Computed values

| Compound | Space group | Case | Theory | Remark | Result | observed |
|---|---|---|---|---|---|---|
| orthorhombic tridymite (silica) | C222_1 | +1.5% uniaxial strain along [010] | r2SCAN | doubtful | hole effective mass mh* harmonically averaged over directions 2.629 mₑ | - |
| ordered Hf0.75Zr0.25O2 | I-42m | - | mBJ | doubtful | hole effective mass mh* harmonically averaged over directions 1.496 mₑ | - |
| GeSi2O6 | C222 | -0.5% uniaxial strain along [100] | GLLB-SC | doubtful | hole effective mass mh* harmonically averaged over directions 3.585 mₑ | - |
| ordered Hf0.25Zr0.75S2 | P-4m2 | - | r2SCAN | - | hole effective mass mh* harmonically averaged over directions 0.430 mₑ | - |
| 4H-germanium carbide | - | -1% biaxial strain in the (0001) plane | GFN1-xTB (tight binding) | - | hole effective mass mh* harmonically averaged over directions 0.586 mₑ; E(ε) − E(0) 3.038 meV per atom; mean in-plane stress σ∥ (positive = tensile) -3.995 GPa | - |
| spinel Y2CdS4 | Fd-3m | -0.5% biaxial strain in the (001) plane | LDA | - | hole effective mass mh* harmonically averaged over directions 0.460 mₑ; E(ε) − E(0) 0.214 meV per atom; mean in-plane stress σ∥ (positive = tensile) -0.306 GPa | - |
| ordered InGa0.5Al0.5O3 | P-6m2 | -2% biaxial strain in the (11-20) plane | PBEsol | doubtful | hole effective mass mh* harmonically averaged over directions 1.712 mₑ | - |
| SrMg2Bi2 | P-3m1 | - | PBE | - | hole effective mass mh* harmonically averaged over directions 0.082 mₑ | - |
| TlGaAlP3 | Imm2 | - | PBE | - | hole effective mass mh* harmonically averaged over directions 0.183 mₑ | - |
| Al3AsSb2 | I-4m2 | - | r2SCAN | - | hole effective mass mh* harmonically averaged over directions 0.213 mₑ | - |
| barium metaplumbate | Imma | -1% uniaxial strain along [100] | r2SCAN | doubtful: the gap is so narrow that the bands may be inverted | hole effective mass mh* harmonically averaged over directions 0.643 mₑ | - |
| 27R-silicon carbide | - | - | LDA | - | hole effective mass mh* harmonically averaged over directions 0.645 mₑ | SiC (phase not stated): hole mass 1 m_e |
| BaPbCrNbO6 | F-43m | - | PBE | doubtful | hole effective mass mh* harmonically averaged over directions 2.635 mₑ | - |
| AsAlO3 | R3m | at 3 GPa | PW91 | - | hole effective mass mh* harmonically averaged over directions 1.415 mₑ | - |
| ScCu2GaO4 | P-3m1 | - | WC | doubtful | hole effective mass mh* harmonically averaged over directions 1.467 mₑ | - |
| ZnSnO2 | P4mm | - | LDA | doubtful | hole effective mass mh* harmonically averaged over directions 1.175 mₑ | - |
| MgPbO2 | P4mm | - | MS2 | - | hole effective mass mh* harmonically averaged over directions 0.894 mₑ | - |
| ordered CuGa0.5Al0.5O2 | P-3m1 | +1% uniaxial strain along [11-20], other dimensions held | PBEsol | doubtful | hole effective mass mh* harmonically averaged over directions 3.045 mₑ | - |
| tungsten disulfide | - | sheet | PBEsol | - | hole effective mass mh* harmonically averaged over directions 0.407 mₑ; average two-dimensional elastic modulus E2D 148.1 N/m | - |
| cubic perovskite calcium stannate | Pm-3m | - | r2SCAN | doubtful | hole effective mass mh* harmonically averaged over directions 1.042 mₑ | - |
| LiAgAu2Br8 | P-1 | - | PBE+D3(BJ) | - | hole effective mass mh* harmonically averaged over directions 1.729 mₑ | - |
| Zn2HfSnO6 | R3 | at 4 GPa | rev-vdW-DF2 | doubtful | hole effective mass mh* harmonically averaged over directions 2.955 mₑ | - |
| hafnon (hafnium silicate) | - | - | r2SCAN | - | hole effective mass mh* harmonically averaged over directions 2.361 mₑ | - |
| MgPbZr2O6 | Pmm2 | - | PBEsol | - | hole effective mass mh* harmonically averaged over directions 1.642 mₑ | - |